First-principles data

r2SCAN run on hexagonal Mg₄Ir₂GeSi (P-6m2) finished: ΔEf = -0.6 eV per atom
r2SCAN run on triclinic Pb₂ZnSnSe₂Te₂ (P-1) finished: ΔEf = -0.4 eV per atom